According to DFT (PBE), an Al3Ga2As5(1 0 0) slab (I-4m2, #119) (4.1 Å film) has an average nearest-neighbour interatomic distance of 2.420 angstrom, a film thickness t from the outermost nuclear positions of 2.983 angstrom and a shortest interatomic contact of 2.410 angstrom. At the DFT (PBEsol) level, a neutral Pt vacancy (site 1 of 2) in CoPt2Ni (P2/m) (32-atom cell) shows an average outward breathing displacement of the defect's nearest neighbours of -0.054 angstrom and a maximum change in position of a host atom of 0.067 angstrom. According to rev-vdW-DF2, an isolated sheet of W2S3Se (Cm, #8) (3 layers) has an average nearest-neighbour interatomic distance of 2.435 angstrom, a separation of the outermost nuclei along the surface normal of 15.96 angstrom and an average interlayer spacing of 6.324 angstrom. According to HSE06@PBE, an Al5GaN6(10-10) slab (P31m, #157) (4.7 Å film) has a CBM depth below vacuum of 3.2 eV. According to PET-MAD-S 1.6 (machine-learned potential), NbTaTiC3 (I4mm, #107) has a stiffness matrix element C44 of 131.9 GPa, a Voigt-Reuss-Hill Poisson ratio ν_VRH of 0.215, a polycrystalline longitudinal sound velocity of 7.214 km/s, a polycrystalline transverse sound velocity of 4.349 km/s and a Debye temperature from elastic constants of 646.1 K. According to DFT (LDA), Hg2CdMg2S2Te3 (Cm, #8) has an average volume per atom of 29 Å³/atom. According to DFT (PBE), PtTiS2Se2 (P-3m1, #164) has a mean density of states in a window of roughly ±0.4 eV centred on EF of 0.402 states/eV per atom. At the HSE06@PBE level, a Ge3SSeTe(0 1 0) slab (Cm, #8) (4.0 Å film) shows a VBM depth below vacuum of 5.1 eV.